Crystal  Case  Functional  Remark  Result
tetragonal SnO2 (P42/mnm) with 6.25% of the Sn atoms replaced by Ta (1.7×10²¹ cm⁻³)  periodic charge-neutral doping, pristine r2SCAN lattice constants  r²SCAN  the same calculation in HSE06 missed its lab check  Δm*_opt/m*_opt due to SOC (rigid-band undoped host, same electron count) 0.0 %
In2O3:Ge (Ia-3, 6.25% of In sites, [Ge] = 1.9×10²¹ cm⁻³)  periodic array of neutral dopants, site beside 6 O, at the undoped r2SCAN lattice, site symmetry -3  r²SCAN  the same calculation in HSE06 missed its lab check; another form is close in energy, and other methods may prefer it  Δm*_opt/m*_opt due to SOC (rigid-band undoped host, same electron count) 0.0 %
hexagonal 2H-WSe2 (P63/mmc) with W sites 2% occupied by V (3.2×10²⁰ dopants/cm³)  regular array of neutral impurities in a bulk layered crystal clamped at its undoped r2SCAN+rVV10 lattice  r²SCAN on r²SCAN+rVV10 geometries  the same calculation in HSE06 missed its lab check  effect of spin-orbit interaction on the optical effective mass m*_opt (pure host, rigid bands, equal hole count) -13 %
Zn-site-doped ZnO (P63mc, [Hf]/([Hf]+[Zn]) = 2.78%, N_Hf = 1.2×10²¹ cm⁻³)  periodic charge-neutral doping, pristine r2SCAN lattice constants  r²SCAN  the same calculation in HSE06 missed its lab check  Δm*_opt/m*_opt due to SOC (rigid-band undoped host, same electron count) 0.0 %
ZnO (P63mc) with Ga on 6.25% of the Zn sites (2.6×10²¹ cm⁻³)  periodic array of neutral dopants, at the undoped r2SCAN lattice  r²SCAN  the same calculation in HSE06 missed its lab check  Δm*_opt/m*_opt due to SOC (rigid-band undoped host, same electron count) 0.0 %
Si3Ge (P-4m2) with Te on 12.5% of the Ge sites (1.5×10²¹ cm⁻³)  ordered alloy, periodic array of neutral dopants, at the undoped r2SCAN lattice  r²SCAN  the same calculation in HSE06 missed its lab check  Δm*_opt/m*_opt due to SOC (rigid-band undoped host, same electron count) 0.0 %
Si3Ge (P-4m2) with a substitutional Al concentration of 2.5×10²⁰/cm³ (0.694% of Si lattice sites)  ordered alloy, periodic array of neutral dopants, site beside 2 Si and 2 Ge, at the undoped r2SCAN lattice, site symmetry mm2  r²SCAN  the same calculation in HSE06 missed its lab check; another form is close in energy, and other methods may prefer it  effect of spin-orbit interaction on the optical effective mass m*_opt (pure host, rigid bands, equal hole count) 11 %
SiGe (F-43m) at a substitutional P doping level of 3.7×10²⁰ cm⁻³ (Si-site dopant fraction x = 1.56%)  ordered alloy, periodic dopants in charge state q = 0, undoped lattice parameters from r2SCAN  r²SCAN  the same calculation in HSE06 missed its lab check  Δm*_opt/m*_opt due to SOC (rigid-band undoped host, same electron count) 0.0 %
Zn-site-doped ZnO (P63mc, [Ge]/([Ge]+[Zn]) = 2.78%, N_Ge = 1.2×10²¹ cm⁻³)  periodic charge-neutral doping, pristine r2SCAN lattice constants  r²SCAN  the same calculation in HSE06 missed its lab check  Δm*_opt/m*_opt due to SOC (rigid-band undoped host, same electron count) 0.0 %
In2O3 (Ia-3) with Si on 3.12% of the In sites (9.5×10²⁰ cm⁻³)  periodic array of neutral dopants, site beside 6 O, at the undoped r2SCAN lattice, site symmetry -3  r²SCAN  the same calculation in HSE06 missed its lab check; another form is close in energy, and other methods may prefer it  Δm*_opt/m*_opt due to SOC (rigid-band undoped host, same electron count) 0.0 %
2H-MoSe2 (P63/mmc) with a substitutional As_Se density of 6.7×10²⁰ cm⁻³ (2.08% of the Se sublattice)  regular array of neutral impurities in a bulk layered crystal clamped at its undoped r2SCAN+rVV10 lattice  r²SCAN on r²SCAN+rVV10 geometries  the same calculation in HSE06 missed its lab check  effect of spin-orbit interaction on the optical effective mass m*_opt (pure host, rigid bands, equal hole count) 0.0 %
Si3Ge (P-4m2) with a substitutional B concentration of 3.8×10²⁰/cm³ (3.12% of Ge lattice sites)  ordered alloy, periodic dopants in charge state q = 0, undoped lattice parameters from r2SCAN  r²SCAN  the same calculation in HSE06 missed its lab check  effect of spin-orbit interaction on the optical effective mass m*_opt (pure host, rigid bands, equal hole count) 8 %
Si (Fd-3m) with Al on 1.85% of the Si sites (9.2×10²⁰ cm⁻³)  periodic array of neutral dopants, at the undoped r2SCAN lattice  r²SCAN  the same calculation in HSE06 missed its lab check  effect of spin-orbit interaction on the optical effective mass m*_opt (pure host, rigid bands, equal hole count) 1 %
silicon (space group Fd-3m) with a substitutional bismuth concentration of 1.5×10²¹ atoms/cm³ (3.12 at.%)  periodic charge-neutral doping, pristine r2SCAN lattice constants  r²SCAN  the same calculation in HSE06 missed its lab check  Δm*_opt/m*_opt due to SOC (rigid-band undoped host, same electron count) 0.0 %
Fd-3m Si_(1−x)Sb_x with x = 0.781% (3.9×10²⁰ substitutional Sb atoms per cm³)  periodic charge-neutral doping, pristine r2SCAN lattice constants  r²SCAN  the same calculation in HSE06 missed its lab check  Δm*_opt/m*_opt due to SOC (rigid-band undoped host, same electron count) 0.0 %
P-doped 3C-SiC (F-43m) with 3.12% of the C sites substituted (1.5×10²¹ cm⁻³)  periodic charge-neutral doping, pristine r2SCAN lattice constants  r²SCAN  the same calculation in HSE06 missed its lab check  Δm*_opt/m*_opt due to SOC (rigid-band undoped host, same electron count) 0.0 %
β-Ga2O3:Zr (C2/m) with [Zr] = 1.6×10²¹ cm⁻³ (4.17% of the Ga sites)  periodic array of neutral dopants, site beside 6 O, at the undoped r2SCAN lattice, site symmetry m  r²SCAN  the same calculation in HSE06 missed its lab check  Δm*_opt/m*_opt due to SOC (rigid-band undoped host, same electron count) 0.0 %
β-Ga2O3:Ge (C2/m) with [Ge] = 3.2×10²¹ cm⁻³ (8.33% of the Ga sites)  periodic array of neutral dopants, site beside 4 O, at the undoped r2SCAN lattice, site symmetry m  r²SCAN  the same calculation in HSE06 missed its lab check; another form is close in energy, and other methods may prefer it  Δm*_opt/m*_opt due to SOC (rigid-band undoped host, same electron count) 0.0 %
germanium-doped P6₃mc ZnO with 2.08% substitution on the zinc sublattice (8.8×10²⁰ dopant atoms/cm³)  periodic charge-neutral doping, pristine r2SCAN lattice constants  r²SCAN  the same calculation in HSE06 missed its lab check  Δm*_opt/m*_opt due to SOC (rigid-band undoped host, same electron count) 0.0 %
Ga-site-doped GaN (P63mc, [Ge]/([Ge]+[Ga]) = 6.25%, N_Ge = 2.7×10²¹ cm⁻³)  periodic charge-neutral doping, pristine r2SCAN lattice constants  r²SCAN  the same calculation in HSE06 missed its lab check  Δm*_opt/m*_opt due to SOC (rigid-band undoped host, same electron count) 0.0 %
In2O3:Sn (Ia-3, 6.25% of In sites, [Sn] = 1.9×10²¹ cm⁻³)  periodic array of neutral dopants, site beside 6 O, at the undoped r2SCAN lattice, site symmetry -3  r²SCAN  the same calculation in HSE06 missed its lab check; another form is close in energy, and other methods may prefer it  Δm*_opt/m*_opt due to SOC (rigid-band undoped host, same electron count) 0.0 %
SiGe (F-43m) with Ga on 1.56% of the Ge sites (3.7×10²⁰ cm⁻³)  ordered alloy, periodic array of neutral dopants, at the undoped r2SCAN lattice  r²SCAN  the same calculation in HSE06 missed its lab check  effect of spin-orbit interaction on the optical effective mass m*_opt (pure host, rigid bands, equal hole count) 14 %
2H-WSe2 (P63/mmc) with Nb on 2% of the W sites (3.2×10²⁰ cm⁻³)  bulk layered crystal, periodic array of neutral dopants, at the undoped r2SCAN+rVV10 lattice  r²SCAN on r²SCAN+rVV10 geometries  the same calculation in HSE06 missed its lab check  effect of spin-orbit interaction on the optical effective mass m*_opt (pure host, rigid bands, equal hole count) -13 %
Si3Ge (P-4m2) with a substitutional B concentration of 7.5×10²⁰/cm³ (2.08% of Si lattice sites)  ordered alloy, periodic array of neutral dopants, site beside 4 Si, at the undoped r2SCAN lattice, site symmetry -42m  r²SCAN  the same calculation in HSE06 missed its lab check; another form is close in energy, and other methods may prefer it  effect of spin-orbit interaction on the optical effective mass m*_opt (pure host, rigid bands, equal hole count) 5 %
SiGe (F-43m) with Al on 6.25% of the Si sites (1.5×10²¹ cm⁻³)  ordered alloy, periodic array of neutral dopants, at the undoped r2SCAN lattice  r²SCAN  the same calculation in HSE06 missed its lab check  effect of spin-orbit interaction on the optical effective mass m*_opt (pure host, rigid bands, equal hole count) 5 %
Si3Ge (P-4m2) with a substitutional As concentration of 7.5×10²⁰/cm³ (6.25% of Ge lattice sites)  ordered alloy, periodic dopants in charge state q = 0, undoped lattice parameters from r2SCAN  r²SCAN  the same calculation in HSE06 missed its lab check  Δm*_opt/m*_opt due to SOC (rigid-band undoped host, same electron count) 0.0 %
2H-MoSe2 (P63/mmc) with a substitutional Ta_Mo density of 5.0×10²⁰ cm⁻³ (3.12% of the Mo sublattice)  regular array of neutral impurities in a bulk layered crystal clamped at its undoped r2SCAN+rVV10 lattice  r²SCAN on r²SCAN+rVV10 geometries  the same calculation in HSE06 missed its lab check  effect of spin-orbit interaction on the optical effective mass m*_opt (pure host, rigid bands, equal hole count) 0.0 %
heavily sulfur-doped GaAs (F-43m, 1.4×10²¹ dopant atoms/cm³ on 6.25% of the arsenic sites)  periodic charge-neutral doping, pristine r2SCAN lattice constants  r²SCAN  the same calculation in HSE06 missed its lab check  Δm*_opt/m*_opt due to SOC (rigid-band undoped host, same electron count) 0.0 %
heavily Ga-doped 4H-SiC (P6_3mc) with 2.08% substitution on the Si sublattice (1.0×10²¹ cm⁻³)  periodic array of neutral dopants, site beside 4 C (hexagonal), at the undoped r2SCAN lattice, site symmetry 3m  r²SCAN  the same calculation in HSE06 missed its lab check; another form is close in energy, and other methods may prefer it  effect of spin-orbit interaction on the optical effective mass m*_opt (pure host, rigid bands, equal hole count) 0.0 %
InAs (F-43m) at a substitutional C doping level of 6.6×10²⁰ cm⁻³ (As-site dopant fraction x = 3.7%)  periodically arranged neutral dopants, cell fixed to the undoped r2SCAN+rVV10 one  r²SCAN  the same calculation in HSE06 missed its lab check  effect of spin-orbit interaction on the optical effective mass m*_opt (pure host, rigid bands, equal hole count) 23 %
Ge (Fd-3m) with Te on 1.85% of the Ge sites (8.1×10²⁰ cm⁻³)  periodic array of neutral dopants, at the undoped r2SCAN lattice, conduction band edge taken at L  r²SCAN  the same calculation in HSE06 missed its lab check  Δm*_opt/m*_opt due to SOC (rigid-band undoped host, same electron count) 0.0 %
Si3Ge (P-4m2) with a substitutional As concentration of 3.8×10²⁰/cm³ (3.12% of Ge lattice sites)  ordered alloy, periodic dopants in charge state q = 0, undoped lattice parameters from r2SCAN  r²SCAN  the same calculation in HSE06 missed its lab check  Δm*_opt/m*_opt due to SOC (rigid-band undoped host, same electron count) 0.0 %